DFT results

Task: estimate the PET-MAD-S 1.6 (machine-learned potential) result for AlB4As5 in R3m.
Answer: formation energy from the elements -0.06 eV/atom

Task: estimate the PBE result for GeSi4C5 in No. 119.
Answer: formation energy from the elements -0.13 eV/atom

Task: estimate the PBE result for YGa4N5 in No. 71.
Answer: formation energy from the elements -0.24 eV/atom

Task: estimate the PBE result for K2Cd2PSb in No. 156.
Answer: formation energy from the elements -0.29 eV/atom

Task: estimate the LDA result for HfMoN2 in No. 187.
Answer: formation energy from the elements -1.29 eV/atom

Q: What does PET-OMat-S (machine-learned potential) give for Zn2Sb in No. 129?
A: The formation energy from the elements is 0.12 eV/atom.

Q: What does PBEsol give for TiSSe in Cm?
A: The formation energy from the elements is -1.22 eV/atom.

Task: estimate the LDA result for CdGeAs2 (cadmium germanium diarsenide) in No. 39 (remark: doubtful: it includes the strain energy of another functional's geometry).
Answer: formation energy from the elements -0.01 eV/atom
Measurements on CdGeAs2 (I-42d) find a formation enthalpy of -64.8 kJ/mol.